Simulation summary

| formula | case | functional | remark | result |
|---|---|---|---|---|
| bare W(110) | WF6 adsorbed on a full inhibitor layer of butanethiol (bound by BuSH → C4H9S* + ½ H2; 6.1 per nm²), 1.48 nm² cell, gas at 10 Pa | transition-state theory on rev-vdW-DF2//r2SCAN+rVV10 | not checked against measurements; the adsorbed precursor is ionized, so this holds only at about one per cell; with estimated vibrations | log10 of the equilibrium site occupancy (fraction of sites) by the intact molecule at 400 °C, neglecting reactions -6.7 |
| Si(100)-2×1:H, with a single H on every dimer atom | H2O adsorbed on a full inhibitor layer of butylphosphonic acid (bound by BuPO3H2 + H* → PC4H10O3* + H2; 5.1 per nm²), 1.18 nm² cell, gas at 10 Pa | transition-state theory on r2SCAN+rVV10 | this method missed its lab check on layers' densities and losses | log10 of the equilibrium site occupancy (fraction of sites) by the intact molecule at 250 °C, neglecting reactions -8.1 |
| a-HfO2 with 6.7 F/nm² | MoO2Cl2 adsorbed on a full inhibitor layer of (dimethylamino)trimethylsilane (bound by SiMe3(NMe2) + F* → C2H6N* + SiC3H9F; 2.5 per nm²), less one molecule per cell,, 1.19 nm² cell, gas at 10 Pa | transition-state theory on HSE06-D3(BJ)//r2SCAN+rVV10 | not checked against measurements; one patch of a glass that a learned potential made; the slab has a lower form; with estimated vibrations | log10 of the equilibrium site occupancy (fraction of sites) by the intact molecule at 400 °C, neglecting reactions -3.4 |
| methylated amorphous SiO2 (a model of SiOCH), with 2.8 Si-CH3 and 1.4 OH per nm² | dicobalt hexacarbonyl tert-butylacetylene adsorbed on a full inhibitor layer of (dimethylamino)trimethylsilane (bound by SiMe3(NMe2) + H* → SiC3H9* + C2H7N; 0.7 per nm²), 1.45 nm² cell, gas at 10 Pa | transition-state theory on r2SCAN+rVV10 | not checked against measurements; one patch of a glass that a learned potential made; the slab may have a lower form; with estimated vibrations | log10 of the equilibrium site occupancy (fraction of sites) by the intact molecule at 250 °C, neglecting reactions -8.0 |
| clean Cu(111) surface | TiBr4 adsorbed on a full inhibitor layer of aniline (bound by aniline → C6H6N* + ½ H2; 5.4 per nm²), less one molecule per cell,, 1.48 nm² cell, gas at 10 Pa | transition-state theory on rev-vdW-DF2//r2SCAN+rVV10 | not checked against measurements; with estimated vibrations | log10 of the equilibrium site occupancy (fraction of sites) by the intact molecule at 400 °C, neglecting reactions -10.8 |
| TiN(100) (clean surface) | dicobalt hexacarbonyl tert-butylacetylene adsorbed on a full inhibitor layer of butanethiol (bound by BuSH → C4H9S* + ½ H2; 5.6 per nm²), 1.78 nm² cell, gas at 10 Pa | transition-state theory on optB88-vdW//r2SCAN+rVV10 | not checked against measurements; its electronic state is in doubt; the reference layer relaxed to a lower form; with estimated vibrations | log10 of the equilibrium site occupancy (fraction of sites) by the intact molecule at 250 °C, neglecting reactions -8.2 |
| hydroxylated hexagonal La2O3(0001) (10.0 OH/nm²) | tricarbonyl(trimethylenemethane)ruthenium adsorbed on a full inhibitor layer of aniline (bound by aniline + OH* → C6H6N* + H2O; 3.3 per nm²), less one molecule per cell,, 1.20 nm² cell, gas at 10 Pa | transition-state theory on ωB97M-V//r2SCAN+rVV10 | not checked against measurements; the slab has a lower form; the surface has many forms, and lower ones may exist; with estimated vibrations | log10 of the equilibrium site occupancy (fraction of sites) by the intact molecule at 250 °C, neglecting reactions -5.6 |
| amorphous MoO3 with 4.1 OH per nm² (a model of molybdenum's native oxide), carrying the product of O-H* + Ru(EtCp)(NC4H4) → O-Ru(EtCp)* + pyrrole | H2 adsorbed, 1.46 nm² cell, gas at 10 Pa | transition-state theory on r2SCAN+rVV10 | not checked against measurements; one patch of a glass that a learned potential made; the precursor's own reaction is doubtful | log10 of the equilibrium site occupancy (fraction of sites) by the intact molecule at 250 °C, neglecting reactions -7.4 |
| bare Ru(0001) | tricarbonyl(trimethylenemethane)ruthenium adsorbed on a full inhibitor layer of butyl(dimethylamino)dimethylsilane (bound by SiMe2(nBu)(NMe2) → SiC8H20N* + ½ H2; 1.9 per nm²), 1.57 nm² cell, gas at 10 Pa | transition-state theory on optB88-vdW//r2SCAN+rVV10 | not checked against measurements; it binds more strongly between the inhibitors; with estimated vibrations | log10 of the equilibrium site occupancy (fraction of sites) by the intact molecule at 250 °C, neglecting reactions -8.3 |
| Ru(0001) surface covered by disordered RuO2 with 3.8 OH/nm² (Ru native-oxide model) | tricarbonyl(trimethylenemethane)ruthenium adsorbed on a full inhibitor layer of acetylacetone (enol) (bound by Hacac + OH* → C5H7O2* + H2O; 2.5 per nm²), less one molecule per cell,, 1.57 nm² cell, gas at 10 Pa | transition-state theory on rev-vdW-DF2//r2SCAN+rVV10 | not checked against measurements; its electronic state is in doubt; one patch of a glass that a learned potential made; with estimated vibrations | log10 of the equilibrium site occupancy (fraction of sites) by the intact molecule at 250 °C, neglecting reactions -6.9 |
| clean Rh(111) surface | MoCl5 adsorbed on a full inhibitor layer of (dimethylamino)trimethylsilane (bound by SiMe3(NMe2) → SiC5H14N* + ½ H2; 2.0 per nm²), 0.99 nm² cell, gas at 10 Pa | transition-state theory on r2SCAN+rVV10 | not checked against measurements; r2SCAN+rVV10's magnetism here may be an artefact; the inhibitors move aside, over an unknown barrier; with estimated vibrations | log10 of the equilibrium site occupancy (fraction of sites) by the intact molecule at 400 °C, neglecting reactions 0.0 |
| amorphous TiO2 film surface with an areal OH density of 4.1/nm² | TiCl4 adsorbed on a full inhibitor layer of acetylacetone (enol) (bound by Hacac + OH* → C5H7O2* + H2O; 2.0 per nm²), less one molecule per cell,, 1.46 nm² cell, gas at 10 Pa | transition-state theory on r2SCAN+rVV10 | not checked against measurements; a better pose may have been missed; one patch of a glass that a learned potential made; with estimated vibrations | log10 of the equilibrium site occupancy (fraction of sites) by the intact molecule at 250 °C, neglecting reactions -3.8 |
| wurtzite CoO(0001) with 5.7 bridging OH per nm² (a model of cobalt's native oxide) | tetrakis(dimethylamido)hafnium adsorbed on a full inhibitor layer of 3-hexyne (bound by hexyne + H* → C6H11*; 2.8 per nm²), 1.40 nm² cell, gas at 10 Pa | transition-state theory on rev-vdW-DF2//r2SCAN+rVV10 | not checked against measurements; this method nearly closes the oxide's gap; with estimated vibrations | log10 of the equilibrium site occupancy (fraction of sites) by the intact molecule at 250 °C, neglecting reactions -11.4 |
| bare C54-TiSi2(001) | H2 adsorbed on a full inhibitor layer of aniline (bound by aniline → C6H6N* + H*; 4.5 per nm²), 1.57 nm² cell, gas at 10 Pa | transition-state theory on r2SCAN+rVV10 | this method missed its lab check on layers' densities and losses; the slab has a lower form | log10 of the equilibrium site occupancy (fraction of sites) by the intact molecule at 250 °C, neglecting reactions -9.0 |